DFT results

We ran ωB97M-V//ωB97X-D3(BJ) on gaseous Sn(GeH3)Cl2 (name: dichloro(germyl)tin) (remark: not checked against measurements) and found that its EA_ad is 3.29 eV.
When aqueous-phase silicon–oxygen bond scission by HF in silicon oxynitride modeled as the Si(NH$_{2}$)$_{3}$-OSiH$_{3}$ cluster (3 additional explicit water molecules, 1 M etchant, associative pathway, not the lowest path found) is calculated with DLPNO-CCSD(T)/CBS//B3LYP-D4 plus ωB97M-V/SMD solvation (remark: this method missed its lab check), the Gibbs free energy barrier at 25 °C (largest rise from the reactants or any preceding minimum) is 82.5 kJ mol⁻¹.
We ran r2SCAN on C_Ga at the Ga core of the 30° Shockley partial dislocation in GaAs [#216] (Burgers vector 1/6⟨112⟩, line along ⟨110⟩, glide plane (111), core structure: glide set, with its core atoms paired along the line, one defect per 16.0 Å of line) (remark: not checked against measurements; includes the potential of a charged line, which depends on the cell) and found that its +1/0 charge-state transition energy at the dislocation core, referenced to the bulk valence band edge is 0.73 eV.
When tricarbonyl(trimethylenemethane)ruthenium adsorbed on amorphous SiO$_{2}$ with 4.1 Si-CH$_{3}$ groups/nm² (A = 1.45 nm², P = 10 Pa) is calculated with transition-state theory on r2SCAN+rVV10 (remark: not checked against measurements; one patch of a glass that a learned potential made; the slab may have a lower form), the log₁₀ of the equilibrium fractional surface coverage of the undissociated molecule at 250 °C, reactions excluded is -8.5.
When a pseudomorphic Re film on Rh(110) is calculated with r2SCAN+rVV10 (remark: this method missed its lab check on wetting; the slab's magnetism may be an artefact), the ΔE per atom for adding monolayer 1 from unstrained bulk metal (< 0 for wetting) is 0.53 eV, the formation energy per atom of monolayer 2 relative to the unstrained bulk metal is 0.05 eV, the formation energy per atom of monolayer 3 relative to the unstrained bulk metal is 0.01 eV, the Δγ for the first monolayer, bulk-metal reference is 0.83 J/m², the adsorption energy per atom of the first monolayer, free-atom reference (positive = exothermic) is 7.43 eV and the first-monolayer subsurface energy relative to the surface overlayer, per atom (negative if burial is favoured) is -0.86 eV.
When the reaction SiMe3Cl → SiC2H6* + CH3* + Cl* (SiMe3Cl = chlorotrimethylsilane) on bare Ru(0001) (1.01 nm² cell, gas at 10 Pa) is calculated with transition-state theory on r2SCAN+rVV10 (remark: this method missed its lab check on sticking probabilities; with estimated vibrations), the log10 of the prefactor of the reaction from the adsorbed state in s⁻¹ at 250 °C is 12.1 and the log10(k/s⁻¹) from the adsorbed state at 250 °C is 6.3.
We ran PBEsol on Cu divacancy in Cu [Fm-3m] (remark: the same calculation in r2SCAN missed its lab check on diffusion in compounds, but not in pure metals) and found that its formation energy E$_{f}$ is 2.46 eV.
We ran rev-vdW-DF2 on CH$_{3}$C(CH)NCCH$_{3}$* on Si-terminated CoSi$_{2}$(111) and found that its total net Bader charge summed over the adsorbate atoms is -1.90 e, its ΔWF on adsorption, 1.12 nm² per adsorbate is -0.84 eV and its highest adsorbate normal-mode frequency (harmonic approximation) is 3046 cm^-1.
When an oxygen self-interstitial in hexagonal La$_{2}$O$_{3}$ [#164] (charge -1, spin 1/2, about C2h symmetry, nucleus: La with 7 O at 2.35 to 2.72 Å, 4.82 Å from the atom with the most spin, mean of 2 alike) is calculated with HSE06 (remark: this charge is never the stable one; the isotropic part lacks core polarization), the smallest-magnitude principal value of the ¹³⁹La hyperfine tensor is 30.9 MHz, the ¹³⁹La A-tensor principal component (intermediate in magnitude) is 31.0 MHz and the largest-magnitude principal value of the ¹³⁹La hyperfine tensor is 51.4 MHz.
We ran PBE0-D3(BJ)//ωB97X-D3(BJ) on the gas-phase ion-pair formation e⁻ + Ru(MeCp)H → RuH⁺ + MeCp⁻ + e⁻ (remark: not checked against measurements; a ground state's spin is unsure) and found that its 0 K thermochemical limit for the reaction is 10.30 eV.
We ran LAK on r2SCAN geometries on an H atom (of a hydroxyl; nearest O at 0.977 and 2.07 Å; its O has Zn at 2.11 Å (which has 4 O), In at 2.26 Å (6 O), In at 2.28 Å (5 O)) at interstitial H (charge +1; as a hydroxyl; nearest metals In at 2.6 Å, In at 2.7 Å, Zn at 2.9 Å, In at 2.9 Å and In at 3.1 Å) in amorphous In-Ga-Zn oxide (In:Ga:Zn = 3:1:1) (remark: such values missed their lab check, which had only other elements; a learned potential made the glass) and found that its ²H quadrupolar coupling constant (C_Q) is 0.261 MHz and its electric-field-gradient (EFG) asymmetry η is 0.07.
We ran optB88-vdW//rev-vdW-DF2 on the dissociation step *CH$_{3}$C(C)O → *CH$_{3}$CO + *C on the (111) facet of Rh (remark: the same calculation in rev-vdW-DF2 missed its lab check) and found that its forward activation barrier from the adsorbed reactant is 0.63 eV.
When the reaction Ru(tmm)(CO)3 → Ru(tmm)(CO)2* + CO (Ru(tmm)(CO)3 = tricarbonyl(trimethylenemethane)ruthenium) at a full inhibitor layer of butanethiol (bound by BuSH + OH* → C4H9S* + H2O; 3.1 per nm²) on a-Ta$_{2}$O$_{5}$ with a surface OH coverage of 4.7 per nm² (1.27 nm² supercell) is calculated with HSE06-D3(BJ)//r2SCAN+rVV10 (remark: not checked against measurements; one patch of a glass that a learned potential made; the slab has a lower form), the reaction energy from the separated reactants to the adsorbed products is 0.95 eV and the net reaction energy with reactants and products at infinite separation is 0.97 eV.
When an In atom (bonded to 5 O; 2.85 Å from the defect) at interstitial H (charge +1; as a hydroxyl; nearest metals In at 2.6 Å, In at 2.6 Å, In at 2.7 Å, In at 2.8 Å and In at 2.8 Å) in indium zinc oxide (amorphous, 1 In per 1 Zn) is calculated with r2SCAN (remark: not checked against measurements; a learned potential made the glass; includes a lasting rearrangement of the glass; without the cell's charged background, about 0.2 eV higher per unit of positive charge; with the core hole its sign may differ), the initial-state In 1s binding energy relative to the average for indium in the defect-free film is 0.29 eV and the initial-state In 1s core-level binding energy shift relative to the same atom in the defect-free structure is -0.19 eV.
When the reaction MoH2(cyclo[CCHCHCHCH])(Cp)* → MoH2(Cp)* + cyclo[CCHCHCHCH]* on Mo(321) is calculated with r2SCAN+rVV10//rev-vdW-DF2 (remark: this method puts whole depositions too far uphill), the reaction energy for separately adsorbed reactants and products is -0.56 eV.
When gaseous HfCl4(NH3) (name: amminetetrachlorohafnium) is calculated with B2GP-PLYP-D3(BJ)//ωB97X-D3(BJ) (remark: not checked against measurements), the ionisation energy (vertical) is 11.09 eV, the IE_ad is 10.02 eV, the vertical first electron affinity is 0.11 eV, the EA_ad is 0.66 eV and the anion vertical electron detachment energy (VEDE) is 1.53 eV.
When the gas-phase dissociation GeMe3(OtBu)⁺ → GeMe2(OtBu) + CH3⁺ is calculated with ωB97M-V//ωB97X-D3(BJ) (remark: not checked against measurements), the dissociation energy at 0 K is 4.54 eV.
We ran TASK on a Si dangling bond (backed by one Ge, one O and one Si) with As in place of the Si near the interface of HfO2/SiO2 on Si0.75Ge0.25(001) strained to Si (0.6 Å into the Si0.75Ge0.25 from interface 1, the upper (001) face of Si0.75Ge0.25 against SiO2) (remark: one site in one model; a metastable level in HSE06; the same calculation in HSE06 missed its lab check) and found that its defect transition level (0/-1) above E$_{V}$ of Si$_{0.75}$Ge$_{0.25}$ is 0.68 eV.
We ran B2GP-PLYP-D3(BJ)//ωB97X-D3(BJ) on the gas-phase ion-pair formation e⁻ + ZnEtPh → ZnEt⁺ + Ph⁻ + e⁻ (remark: not checked against measurements) and found that its 0 K thermochemical limit for the reaction is 9.39 eV.
When wurtzite ZnO with Ca on 41.7% of the cation sites (stress-free, one quasi-random Zn28Ca20O48 cell) is calculated with LDA (remark: the same calculation in HSE06 missed its lab check), the calculated bandgap energy (counting any defect levels) is 1.87 eV.
We ran PW6B95-D3(BJ)//ωB97X-D3(BJ) on the gas-phase abstraction Ru(EtCp)2 + CH3 → Ru(cyclo[C(CH2CH2)CHCHCHCH])(EtCp) + CH4 (remark: the same calculation in ωB97M-V missed its lab check on transition metals' reaction enthalpies) and found that its Δ$_{r}$H(298 K) is -21.8 kJ mol⁻¹.
When the dissociation of SiH$_{3}$OCH(CH$_{2}$N(CH$_{3}$)$_{2}$)(CH$_{3}$)* into SiH$_{2}$OCH(CH$_{2}$N(CH$_{3}$)$_{2}$)(CH$_{3}$)* and H* on Si-terminated NiSi$_{2}$(111) is calculated with optB88-vdW//rev-vdW-DF2 (remark: the same calculation in rev-vdW-DF2 missed its lab check; it probably has a faster way to split), the forward activation barrier from the adsorbed reactant is 0.87 eV and the E$_{a}$,app (from the gas-phase reactant) is -0.15 eV.
We ran r2SCAN on an O atom (bonded to 4 In; 2.32 Å from the defect) at an O vacancy holding two H (charge 0; as two H on metals; the missing O was bonded to 3 In; nearest metals In at 1.9 Å, In at 2.1 Å, In at 2.1 Å, In at 3.7 Å and In at 3.7 Å) in indium gallium oxide (amorphous, 3 In per 1 Ga) (remark: such values missed their lab check; a learned potential made the glass) and found that its ¹⁷O NMR quadrupolar coupling parameter C_Q is -1.94 MHz and its electric-field-gradient (EFG) asymmetry η is 0.69.
We ran r2SCAN molecular dynamics on the recoil ejection of Cl from the surface of β-Si3N4(0001) with 6.0 NH2 and 6.0 NH per nm², then modified (added HCl: 0.7 per nm²) (kick along the outward normal to the Cl atom, which has no covalent bonds to the surface and is outermost, 1.50 nm² cell at 0 K) (remark: not checked against measurements) and found that its outward kinetic energy of escaped chlorine (estimated, 5.736 eV recoil) is 0.06 eV, its outward kinetic energy of escaped chlorine (estimated, 6.052 eV recoil) is 0.37 eV and its outward kinetic energy of escaped chlorine (estimated, 7.943 eV recoil) is 2.22 eV.
We ran PBEsol on rutile TiO$_{2}$ (I212121 phase, (001) film, 25% of the mismatch to MoO$_{2}$ accommodated by strain) (remark: not checked against measurements; its symmetry isn't settled; a negative frequency is imaginary) and found that its ω$_{min}$ of the optical phonons at Γ (24-atom cell, nonanalytic term excluded) is -11 cm^-1 and its highest long-wavelength optical phonon frequency (24-atom cell, no longitudinal-transverse splitting) is 778 cm^-1.
When the aqueous conversion of [CoI(H2O)5]⁺ (octahedral, quartet) to [CoI(H2O)4]⁺ (trigonal bipyramidal, quartet) (atom balance closed with H2O(liq)) is calculated with ωB97M-V/SMD//B3LYP-D4 with no outer waters (remark: not checked against measurements), the ΔG°(25 °C) is 14.1 kJ mol⁻¹.
When the complex formed by a hydrogen interstitial and a hydrogen interstitial in 4H-SiC [#186] (lowest formation energy configuration for each q) is calculated with DD-r2SCAN (remark: the pair may not be bound; not checked against measurements), the (0/2+) transition level above the valence band is 0.93 eV, the pressure coefficient of the energy separation from the VBM up to the (+2/0) level is -5 meV/GPa and the pressure coefficient of the (+2/0) transition level relative to the conduction band, as depth below the CBM is 8 meV/GPa.
When the aqueous cleavage of the Si-N bond of Si(SiH3)(NH2)2-NHSiH3 (a cluster model of silicon-rich nitride) by acid hydrolysis with H3O⁺ (3 further explicit waters, etchant at 1 mol/L, associative path) is calculated with PBE0-D3(BJ)/SMD//B3LYP-D4 (remark: this method missed its lab check; the change with temperature is unreliable; probably overstates the barrier, as another protonated group would leave first; ωB97M-V's Si-N barriers are far below those from measured etch rates), the common logarithm of the transition-state theory (TST) rate per bond per second in 1 molar etchant at 80 °C is 4.2 and the common logarithm of the transition-state theory (TST) rate per bond per second in 1 molar etchant at 160 °C is 5.6.
When the gas-phase dissociative ionization e⁻ + Ni(C2Me2)(CO)2 → Ni(CO)2 + MeC≡CMe⁺ + 2 e⁻ (C2Me2: 2-butyne) is calculated with PBE0-D3(BJ)//ωB97X-D3(BJ) (remark: not checked against measurements), the 0 K thermochemical limit for the reaction is 10.72 eV.
We ran r2SCAN+rVV10 on a 5-atom Pd cluster on monolayer h-BN (lowest form found, unreacted with the surface) (remark: this method missed its lab check; a much lower form may have been missed) and found that its cluster binding energy per atom vs. separated adatoms on the surface (positive = bound) is 1.13 eV, its dissociation energy for loss of one atom as an isolated adatom is 1.46 eV, its average energy per atom needed to remove all atoms of the cluster from the surface to vacuum as free atoms is 2.42 eV and its reaction energy for dissociation into adsorbed fragments of 3 and 2 atoms is 3.27 eV.
We ran PBE0-D3(BJ)//ωB97X-D3(BJ) on the gas-phase dissociative ionization e⁻ + n-C6H14 → CH3CH2CHCH2CH2CH3 + H⁺ + 2 e⁻ (parent molecule: hexane) and found that its 0 K thermochemical limit for the reaction is 17.64 eV.
When the recoil ejection of SiCl3 from the surface of Si(111) surface capped with one H per outermost atom and then modified by adding HCl at an areal density of 2.6 nm⁻² (SiCl$_{3}$ recoiling as a unit along the outward normal, bound to the surface by 1 Si–Si bond, its Si initially 0.82 Å below the uppermost atom, 1.15 nm² supercell at 0 K) is calculated with r2SCAN+rVV10 on r2SCAN geometries (remark: the same calculation in r2SCAN missed its lab check on differences between elements' cohesive energies), the frozen-fragment dissociation energy for loss of neutral SiCl$_{3}$ is 3.17 eV.